According to PET-OMat-S+D3(BJ) (machine-learned potential), the (110) surface of RbCl (Pm-3m) (11.0 Å film) has a surface energy γ of 0.29 J/m2.
According to PBEsol, a (100)-oriented tetragonal YOCl surface (3.9 Å thick) has a surface energy γ of 0.53 J/m2.